| formula | space group | theory | ionization potential [eV] |
|---|---|---|---|
| monoclinic AgZnGaTe3 (010) surface | #8 | r2SCAN | 5.3 |